DFT results

## AgVF4 in C2/c
PBE+U results
theoretical lowest unoccupied minus highest occupied band energy on the Brillouin-zone sampling grid (can exceed the band gap, 0 if smaller than 0.1 eV): 1.99 eV

## hexagonal Co₄LaC in #191
PBE results
theoretical lowest unoccupied minus highest occupied band energy on the Brillouin-zone sampling grid (can exceed the band gap, 0 if smaller than 0.1 eV): 0.00 eV

## Ag2Ni3VO8 in Cc
r2SCAN results
theoretical lowest unoccupied minus highest occupied band energy on the Brillouin-zone sampling grid (can exceed the band gap, 0 if smaller than 0.1 eV): 0.00 eV

## monoclinic V₆Cs₂O₁₃ in #12
r2SCAN results
theoretical lowest unoccupied minus highest occupied band energy on the Brillouin-zone sampling grid (can exceed the band gap, 0 if smaller than 0.1 eV): 0.45 eV

## Lu4ErV2B7 in Cmmm
PBE results
remark: 4f levels left out
theoretical lowest unoccupied minus highest occupied band energy on the Brillouin-zone sampling grid (can exceed the band gap, 0 if smaller than 0.1 eV): 0.00 eV

## hexagonal V₂Sr₃BaO₉ in #194
r2SCAN results
theoretical lowest unoccupied minus highest occupied band energy on the Brillouin-zone sampling grid (can exceed the band gap, 0 if smaller than 0.1 eV): 2.12 eV

## Co3Cd3Al7 in P63/mmc
PBE results
theoretical lowest unoccupied minus highest occupied band energy on the Brillouin-zone sampling grid (can exceed the band gap, 0 if smaller than 0.1 eV): 0.00 eV

## monoclinic CoLa₄O₇ in #12
r2SCAN results
theoretical lowest unoccupied minus highest occupied band energy on the Brillouin-zone sampling grid (can exceed the band gap, 0 if smaller than 0.1 eV): 1.45 eV

## tetragonal Co₉ErSi₂ in #141
PBE results
remark: 4f levels left out
theoretical lowest unoccupied minus highest occupied band energy on the Brillouin-zone sampling grid (can exceed the band gap, 0 if smaller than 0.1 eV): 0.00 eV

## monoclinic FeCuCsF₆ in #15
r2SCAN results
theoretical lowest unoccupied minus highest occupied band energy on the Brillouin-zone sampling grid (can exceed the band gap, 0 if smaller than 0.1 eV): 1.26 eV

## orthorhombic MnZnRbF₆ in #74
r2SCAN results
theoretical lowest unoccupied minus highest occupied band energy on the Brillouin-zone sampling grid (can exceed the band gap, 0 if smaller than 0.1 eV): 1.02 eV

## trigonal VAg₅MgO₆ in #163
PBE+U results
theoretical lowest unoccupied minus highest occupied band energy on the Brillouin-zone sampling grid (can exceed the band gap, 0 if smaller than 0.1 eV): 0.13 eV

## tetragonal MoNiPb₂O₆ in #87
r2SCAN results
theoretical lowest unoccupied minus highest occupied band energy on the Brillouin-zone sampling grid (can exceed the band gap, 0 if smaller than 0.1 eV): 1.87 eV

## orthorhombic In₄Ni₂Dy₅ in #55
PBE results
remark: 4f levels left out
theoretical lowest unoccupied minus highest occupied band energy on the Brillouin-zone sampling grid (can exceed the band gap, 0 if smaller than 0.1 eV): 0.00 eV

## Tb5NiPb3 in P63/mcm
PBE results
remark: 4f levels left out
theoretical lowest unoccupied minus highest occupied band energy on the Brillouin-zone sampling grid (can exceed the band gap, 0 if smaller than 0.1 eV): 0.00 eV

## tetragonal NbCoAgO₄ in #95
PBE+U results
theoretical lowest unoccupied minus highest occupied band energy on the Brillouin-zone sampling grid (can exceed the band gap, 0 if smaller than 0.1 eV): 1.82 eV

## cubic Ni₃Mn₄YO₁₂ in #204
r2SCAN results
theoretical lowest unoccupied minus highest occupied band energy on the Brillouin-zone sampling grid (can exceed the band gap, 0 if smaller than 0.1 eV): 0.00 eV

## triclinic CoRe₃La₅O₁₆ in #2
r2SCAN results
theoretical lowest unoccupied minus highest occupied band energy on the Brillouin-zone sampling grid (can exceed the band gap, 0 if smaller than 0.1 eV): 0.26 eV

## trigonal VCsSe₂O₈ in #150
PBE+U results
theoretical lowest unoccupied minus highest occupied band energy on the Brillouin-zone sampling grid (can exceed the band gap, 0 if smaller than 0.1 eV): 1.89 eV

## tetragonal CrTiCa₂O₆ in #139
PBE+U results
theoretical lowest unoccupied minus highest occupied band energy on the Brillouin-zone sampling grid (can exceed the band gap, 0 if smaller than 0.1 eV): 0.32 eV

## monoclinic VMnF₅ in #15
PBE+U results
theoretical lowest unoccupied minus highest occupied band energy on the Brillouin-zone sampling grid (can exceed the band gap, 0 if smaller than 0.1 eV): 2.37 eV

## rhombohedral Cu₃GdS₃ in #148
PBE+U results
theoretical lowest unoccupied minus highest occupied band energy on the Brillouin-zone sampling grid (can exceed the band gap, 0 if smaller than 0.1 eV): 1.07 eV

## hexagonal Cr₄Hf₉P in #194
PBE results
theoretical lowest unoccupied minus highest occupied band energy on the Brillouin-zone sampling grid (can exceed the band gap, 0 if smaller than 0.1 eV): 0.00 eV

## TaNb2Fe3Si3 in Ima2
PBE results
theoretical lowest unoccupied minus highest occupied band energy on the Brillouin-zone sampling grid (can exceed the band gap, 0 if smaller than 0.1 eV): 0.00 eV

## BaAgCrF6 in P-31c
r2SCAN results
theoretical lowest unoccupied minus highest occupied band energy on the Brillouin-zone sampling grid (can exceed the band gap, 0 if smaller than 0.1 eV): 3.09 eV

## monoclinic MnTi₂Li₂O₇ in #11
r2SCAN results
theoretical lowest unoccupied minus highest occupied band energy on the Brillouin-zone sampling grid (can exceed the band gap, 0 if smaller than 0.1 eV): 1.02 eV

## rhombohedral TiFe₃Li₃O₈ in #166
PBE+U results
theoretical lowest unoccupied minus highest occupied band energy on the Brillouin-zone sampling grid (can exceed the band gap, 0 if smaller than 0.1 eV): 2.06 eV

## orthorhombic FeCrNa₂O₄ in #74
PBE+U results
theoretical lowest unoccupied minus highest occupied band energy on the Brillouin-zone sampling grid (can exceed the band gap, 0 if smaller than 0.1 eV): 2.37 eV

## Cr2Rh2O7 in Fd-3m
r2SCAN results
theoretical lowest unoccupied minus highest occupied band energy on the Brillouin-zone sampling grid (can exceed the band gap, 0 if smaller than 0.1 eV): 0.00 eV

## Li4Cr3AlO8 in C2
PBE+U results
theoretical lowest unoccupied minus highest occupied band energy on the Brillouin-zone sampling grid (can exceed the band gap, 0 if smaller than 0.1 eV): 3.66 eV

## monoclinic CoCs₃Ge₂O₇ in #15
r2SCAN results
theoretical lowest unoccupied minus highest occupied band energy on the Brillouin-zone sampling grid (can exceed the band gap, 0 if smaller than 0.1 eV): 0.75 eV

## AgCrSi2O6 in C2/c
r2SCAN results
theoretical lowest unoccupied minus highest occupied band energy on the Brillouin-zone sampling grid (can exceed the band gap, 0 if smaller than 0.1 eV): 2.06 eV